Compound & Space group & System & Theory & Result \\
\hline
Y$_3$RuBi & #11 & - & r2SCAN+rVV10 & zz component of the Ru electric-field-gradient tensor in its principal axis system -6.23 ×10²¹ V/m²; η of the EFG at Ru 0.43; magnitude of C$_Q$(Ru) 69.3 MHz; highest zero-field quadrupole resonance frequency of the Ru nuclei 20.1 MHz; zz component of the Bi electric-field-gradient tensor in its principal axis system 21.1 ×10²¹ V/m²; η of the EFG at Bi 0.76 \\
Sr$_3$InP$_3$ & #62 & - & r2SCAN+rVV10 & zz component of the In electric-field-gradient tensor in its principal axis system -3.26 ×10²¹ V/m²; η of the EFG at In 0.59; magnitude of C$_Q$(In) 60.9 MHz; highest zero-field quadrupole resonance frequency of the In nuclei 9.87 MHz \\
C10H9FN2O4 & P-1 & - & r2SCAN with spin–orbit coupling & r2SCAN+SOC band gap 2.35 eV \\
CuCrO3 & C2/m & - & r2SCAN+U & V/N 10 Å3/atom \\
TiPd2Au & P4/mmm & - & r2SCAN & V/N 16 Å3/atom \\
CsSbO$_3$ & #148 & - & r2SCAN & hole effective mass in the ab plane 6.0 m_0; m*$_h$,∥c 26 m_0 \\
La5Ir2 & C2/c & - & r2SCAN & magnetic moment per atom 0.1 μB per atom \\
Sr$_2$MnTaO$_6$ & #12 & - & HSE06 & calculated E$_g$ (direct) 2.58 eV; calculated electronic band gap E$_g$ with SOC included 2.58 eV \\
Cs2MgCdAs2 & P-4m2 & - & r2SCAN+rVV10 & hole effective mass in the ab plane 0.42 m_0; m*$_h$,∥c 4.5 m_0 \\
Cu2 Ge2 Sm1 & I4/mmm & - & r2SCAN & zz component of the Cu electric-field-gradient tensor in its principal axis system -1.00 ×10²¹ V/m²; η of the EFG at Cu 0.00; magnitude of C$_Q$(Cu) 5.30 MHz; highest zero-field quadrupole resonance frequency of the Cu nuclei 2.65 MHz; zz component of the Ge electric-field-gradient tensor in its principal axis system 6.35 ×10²¹ V/m²; η of the EFG at Ge 0.00 \\
Cs$_2$Ag$_2$ZrSe$_2$S$_2$ & #5 & - & r2SCAN+rVV10 shifted to the HSE06 gap & n(0) 2.25; ε$_∞$ 5.06; index of refraction n for 589 nm light 2.38; Δn(λ → ∞) 0.063; birefringence at a wavelength of 589 nm 0.076; Abbe number V$_d$ 12 \\
WRuRhPt & #47 & - & r2SCAN & mean ε2 over 800–2500 nm (interband only, no Drude term) 56 \\
LiTlHfF6 & P-31c & - & r2SCAN shifted to the HSE06 gap & n(0) 1.55; ε$_∞$ 2.40; index of refraction n for 589 nm light 1.56; Δn(λ → ∞) 0.002; birefringence at a wavelength of 589 nm 0.002; Abbe number V$_d$ 49 \\
Ag$_3$Ni$_3$TeO$_8$ & #12 & - & r2SCAN+U & average QTAIM charge of Ag 0.60 e; average QTAIM charge of Ni 1.36 e; average QTAIM charge of Te 3.34 e; average QTAIM charge of O -1.15 e \\
Ca$_3$UN$_4$ & #13 & - & r2SCAN & enthalpy of formation -1.5 eV/atom \\
KCuC$_2$ & #131 & - & r2SCAN & calculated E$_g$ (direct) 2.00 eV \\
RbCaTiBr$_6$ & #15 & - & HSE06 & calculated band gap E$_g$ 2.7 eV \\
LaVF5 & C2/c & - & HSE06 & calculated E$_g$ (direct) 3.40 eV \\
Ba$_3$Mg$_2$In & #65 & - & r2SCAN & average QTAIM atomic volume of Ba 34.7 Å³; average QTAIM atomic volume of Mg 44.3 Å³; average QTAIM atomic volume of In 51.3 Å³ \\
CsTlCO$_3$ & #12 & - & r2SCAN & Cs 5p orbital occupancy per atom 5.9; normalized first moment of the occupied Cs 5p projected density of states about the VBM -6.97 eV; Tl 6s orbital occupancy per atom 1.8; normalized first moment of the occupied Tl 6s projected density of states about the VBM -3.11 eV; Tl 6p orbital occupancy per atom 0.7; normalized first moment of the occupied Tl 6p projected density of states about the VBM -2.62 eV \\
V$_2$CSb & #194 & - & r2SCAN & width of the hyperbolic region 0.00 eV; mean ε2 over 800–2500 nm (interband only, no Drude term) 50 \\
K3Tl3NiBr8 & R-3m & - & r2SCAN+U+rVV10 & m$_e$* in the ab plane 8.8 m_0; electron effective mass m$_e$* along the c direction 5.8 m_0 \\
Bi2O2(SO3) & P1 & - & r2SCAN & m$_e$* 0.82 m_0 \\
Ba$_2$ZnSbSe$_5$ & #36 & 121Sb Mössbauer resonance & r2SCAN+rVV10 & isomer shift (IS) at the Sb site relative to InSb -4.03 mm/s; quadrupolar coupling constant at the Sb nucleus 3.52 mm/s; zz component of the Sb electric-field-gradient tensor in its principal axis system -8.03 ×10²¹ V/m²; η of the EFG at Sb 0.41 \\